Computed values

crystal  system  method  remark  result
the reaction SiCl2* → SiCl* + Cl* on Rh(111) precovered with 7.9 CO per nm²  1.01 nm² cell  optB88-vdW//rev-vdW-DF2  the same calculation in rev-vdW-DF2 missed its lab check on clean surfaces' barriers  activation energy (Ea) relative to the adsorbed reactant state 0.48 eV; reverse barrier referenced to the products adsorbed separately 0.52 eV; ETS(covered) − ETS(clean), both relative to the gas phase 0.81 eV
reaction Ru(Me-amd)2(CO)2* → Ru(Me-amd)2(CO)* + CO* on Ru(10-15)  Me-amd: N,N'-dimethylacetamidinate  r²SCAN+rVV10//rev-vdW-DF2  the same calculation in rev-vdW-DF2 missed its lab check; DFT didn't follow the whole path  activation energy (Ea) relative to the adsorbed reactant state 0.54 eV; transition-state level on the energy profile, with the gas-phase reactant as zero -5.89 eV
splitting of surface-bound HI into adsorbed hydrogen and iodine atoms on Ni/Si-terminated NiSi(111)  -  RPBE//rev-vdW-DF2  the saddle is mainly another motion than the bond's breaking  activation energy (Ea) relative to the adsorbed reactant state 0.05 eV; transition-state level on the energy profile, with the gas-phase reactant as zero 0.10 eV
the reaction SiBr2CH3* → SiBrCH3* + Br* on Mo(110)  -  optB88-vdW//rev-vdW-DF2  the same calculation in rev-vdW-DF2 missed its lab check; a reactant or product has no intact minimum; further bonds break past the saddle  activation energy (Ea) relative to the adsorbed reactant state 0.12 eV
surface reaction CH₂C(O)CHCCHC_ads → CCHCCHCO_ads + CH₂_ads over Ir(111)  -  r²SCAN+rVV10//rev-vdW-DF2  the same calculation in rev-vdW-DF2 missed its lab check  activation energy (Ea) relative to the adsorbed reactant state 1.37 eV
decomposition of chemisorbed or physisorbed AlClI₃ to surface-bound AlClI₂ and I on Al/Co-terminated CoAl(110)  -  RPBE//rev-vdW-DF2  the saddle is mainly another motion than the bond's breaking  activation energy (Ea) relative to the adsorbed reactant state 0.10 eV